{"compound": "Pt2B", "space_group": "Fm-3m, no. 225", "method": "RPA@r²SCAN", "formation energy [eV per atom]": -0.1}
{"compound": "CrWCl2F4", "space_group": "C2/m, no. 12", "method": "DFT (PBEsol)", "formation energy [eV per atom]": -1.7}
{"compound": "Y4Ir2AgAuC2", "space_group": "I4/mmm, no. 139", "method": "HSE06 hybrid DFT", "formation energy [eV per atom]": -0.7}
{"compound": "RuNi2Zn3", "space_group": "P4/mmm, no. 123", "method": "HSE06 hybrid DFT", "formation energy [eV per atom]": -0.1}